DFT results

Task: estimate the DFT-r2SCAN result for Li6SiCl2 (Immm).
Answer: atomic volume 19.4 Å^3/atom

Q: What does DFT-PBE give for NaMnCrS4 (Imma)?
A: The ΔHf is -0.71 eV per atom.

Task: estimate the DFT-r2SCAN result for KBaY(BO3)2 (R3m).
Answer: net magnetic moment μ 0.00 Bohr magnetons per atom

Q: What does DFT-r2SCAN give for GdAu2 (Fddd)?
A: The rigidity modulus is 30 GPa and the Young's modulus (Y) is 81 GPa.